First-principles data

orthorhombic Ta2RuCo2Ni3 (space group Amm2) by N12 -> density of states within about 0.4 eV of the Fermi level 0.861 states/eV per atom, largest spin moment on one atom 0.000 μB
tetragonal Tl2CuNiF6 (space group P4/mmm), Pb substituting for Tl, sublattice concentration 1/6 by DFT-HSE06 (remark: not the ground state) -> density of states within about 0.4 eV of the Fermi level 0.051 states/eV per atom, spin polarisation near the Fermi level -100 %, net spin moment of the cell 8 μB, largest spin moment on one atom 1.806 μB
Zr6AuSn (space group Pm-3) by MS-PBEl -> density of states within about 0.4 eV of the Fermi level 0.837 states/eV per atom
HfInSe2 (space group R3m), neutral Se vacancy (site 1 of 2), 28-atom cell by DFT-PBEsol -> density of states within about 0.4 eV of the Fermi level 0.458 states/eV per atom
orthorhombic In3Se2 (space group Fdd2), neutral Se self-interstitial, cell size N_atoms = 30 by DFT-HSE06 -> density of states within about 0.4 eV of the Fermi level 0.210 states/eV per atom
orthorhombic Zr5Rh2Pt (space group Fmmm), Au substituting for Rh, sublattice concentration 1/8 by DFT-PBEsol -> density of states within about 0.4 eV of the Fermi level 1.102 states/eV per atom
CoCuAl (space group P21/m), neutral Co vacancy, 24-atom cell by DFT (LDA) -> density of states within about 0.4 eV of the Fermi level 0.823 states/eV per atom, spin polarisation near the Fermi level -48.59 %, net spin moment of the cell 8.299 μB, largest spin moment on one atom 1.276 μB
tetragonal Co2AlGe (space group P4/mmm), neutral Al vacancy, cell size N_atoms = 32 by HSEsol -> density of states within about 0.4 eV of the Fermi level 0.274 states/eV per atom
hexagonal Y6PtIn2 (space group P-62m) by vdW-DF2 -> density of states within about 0.4 eV of the Fermi level 1.418 states/eV per atom
tetragonal Fe4CoPd2Ni (space group P4/mmm) by DFT-PBEsol -> density of states within about 0.4 eV of the Fermi level 0.956 states/eV per atom, spin polarisation near the Fermi level -44.46 %, largest spin moment on one atom 2.698 μB
rutile vanadium dioxide, Pb substituting for vanadium, sublattice concentration 1/8 by MS-B86bl -> density of states within about 0.4 eV of the Fermi level 0.329 states/eV per atom, spin polarisation near the Fermi level 97.03 %, net spin moment of the cell 7 μB, largest spin moment on one atom 1.260 μB
MnNiSe2 (space group P-3m1), neutral Se-on-Ni antisite, 36-atom cell by DFT-PBEsol -> density of states within about 0.4 eV of the Fermi level 0.624 states/eV per atom, spin polarisation near the Fermi level 2.90 %, net spin moment of the cell 28.19 μB, largest spin moment on one atom 3.614 μB
cubic Zr2Co6B (space group Fm-3m), Ni substituting for Co, sublattice concentration 1/24 by DFT-r2SCAN -> density of states within about 0.4 eV of the Fermi level 0.399 states/eV per atom, spin polarisation near the Fermi level -54.68 %, net spin moment of the cell 10.45 μB, largest spin moment on one atom 0.790 μB
hexagonal Hf4ZnGaN2 (space group P-6m2), Co substituting for Zn, sublattice concentration 1/4 by DFT-PBEsol -> density of states within about 0.4 eV of the Fermi level 0.417 states/eV per atom
Ta5Ti3C8 (space group C222), Nb substituting for Ti (site 2 of 2), 1 in 6 by r2SCAN+D3(BJ)-ATM+SOC -> density of states within about 0.4 eV of the Fermi level 0.295 states/eV per atom
rhombohedral zirconium monophosphide (ZrP) (space group R3m), Sb substituting for P (site 2 of 2), sublattice concentration 1/14 by DFT-PBEsol -> density of states within about 0.4 eV of the Fermi level 0.329 states/eV per atom
monoclinic Ga3AlN3As (space group Pm), neutral Ga vacancy (site 1 of 6), cell size N_atoms = 32 by DFT-HSE06 -> density of states within about 0.4 eV of the Fermi level 0.097 states/eV per atom
hexagonal HfTaNb4N6 (space group P-6m2), Bi substituting for Nb (site 1 of 2), Bi doping level: 6.25% by DFT-HSE06 -> density of states within about 0.4 eV of the Fermi level 0.186 states/eV per atom
tetragonal Mg14InBi (space group P4/mmm), neutral Mg vacancy (site 5 of 5), cell size N_atoms = 32 by MGGAC -> density of states within about 0.4 eV of the Fermi level 0.368 states/eV per atom
Cu (space group Fm-3m), V substituting for Cu, 3.7% V by HSE12s -> density of states within about 0.4 eV of the Fermi level 0.279 states/eV per atom, spin polarisation near the Fermi level -0.16 %, net spin moment of the cell 2.891 μB, largest spin moment on one atom 2.523 μB
tetragonal Ti3Mo2Ni (space group P4/mmm), neutral Mo vacancy, cell size N_atoms = 24 by HISS -> density of states within about 0.4 eV of the Fermi level 0.766 states/eV per atom
hexagonal Mg2Cu3Ga (space group P63/mmc), Sn substituting for Ga, Sn doping level: 25% by DFT-HSE06 (remark: doubtful) -> density of states within about 0.4 eV of the Fermi level 0.237 states/eV per atom
La2Au3 (space group I4/mmm), Pt substituting for Au (next to 6 Au and 8 La), 1 in 15 by N12 -> density of states within about 0.4 eV of the Fermi level 0.724 states/eV per atom
cubic IrPt7 (space group Fm-3m), neutral Pt vacancy (next to 2 Ir and 10 Pt), cell size N_atoms = 32 by r2SCAN+SOC -> density of states within about 0.4 eV of the Fermi level 1.300 states/eV per atom
AuAl (space group Pnma), Zn substituting for Al, 6.25% Zn by DFT-r2SCAN -> density of states within about 0.4 eV of the Fermi level 0.223 states/eV per atom
hexagonal Ti3TaC2 (space group P63/mmc) by DFT-HSE06 -> density of states within about 0.4 eV of the Fermi level 0.453 states/eV per atom
Nb3As2P (space group Imm2), neutral As-on-P antisite, 36-atom cell by HSE12 -> density of states within about 0.4 eV of the Fermi level 0.151 states/eV per atom
orthorhombic SrNi2Si (space group Pmmn) by DFT (LDA) -> density of states within about 0.4 eV of the Fermi level 0.486 states/eV per atom
monoclinic WPO5 (space group C2/c), S substituting for P, sublattice concentration 1/4 by DFT-r2SCAN -> density of states within about 0.4 eV of the Fermi level 0.419 states/eV per atom
monoclinic Al4NAs3 (space group C2), neutral As vacancy (site 2 of 2), cell size N_atoms = 48 by DFT (LDA) -> density of states within about 0.4 eV of the Fermi level 0.164 states/eV per atom
cubic ZrNbAl4 (space group F-43m), Sc substituting for Zr, sublattice concentration 1/4 by DFT-r2SCAN -> density of states within about 0.4 eV of the Fermi level 0.359 states/eV per atom
orthorhombic WNi2 (space group Immm), neutral Ni vacancy, cell size N_atoms = 27 by r2SCAN+rVV10 -> density of states within about 0.4 eV of the Fermi level 0.597 states/eV per atom